First-principles data

alpha-quartz SiO2, substitutional vanadium impurity at the silicon site, charge -1, spin 1, about C2 symmetry
functional: PBEsol on HSE06 geometries
summed spin population Σρ(O): 0.20 electrons
summed spin population Σρ(Si): 0.03 electrons
summed spin population Σρ(V): 1.77 electrons

wurtzite ZnO (P63mc), vacancy of Zn, charge -1, spin 1/2, about Cs symmetry
functional: r²SCAN on HSE06 geometries
summed spin population Σρ(O): 0.91 electrons
summed spin population Σρ(Zn): 0.09 electrons

anatase TiO2 (No. 141), titanium vacancy defect, charge 0, spin 1, about C1 symmetry
functional: HSE06
remark: the state is in doubt
summed spin population Σρ(O): 2.00 electrons
summed spin population Σρ(Ti): 0.00 electrons

rutile SnO2, native oxygen interstitial, charge +1, spin 1/2, about C1 symmetry
functional: PBEsol on HSE06 geometries
summed spin population Σρ(O): 1.00 electrons
summed spin population Σρ(Sn): 0.00 electrons